Calculated properties

AlCo₂Si₂ (space group P-3m1), substitutional titanium impurity at the aluminum site, 1 of 6 replaced; PET-OMAD-S (machine-learned potential); ΔE_sub: -0.03 eV
Y4AsSe3 (space group Pm-3m), Gd substituting for Y (next to 2 As and 4 Se), 1 in 16; DFT-PBEsol; ΔE_sub: -0.11 eV
Ti₂Si₂MoC₅ (space group P3m1), substitutional platinum impurity at the titanium site (site 1 of 2), 1 of 8 replaced; PET-OMat-S (machine-learned potential); ΔE_sub: 2.15 eV
CuBC₄N₄ (space group P-43m), substitutional titanium impurity at the copper site, 1 of 4 replaced; DFT-r2SCAN; ΔE_sub: -0.48 eV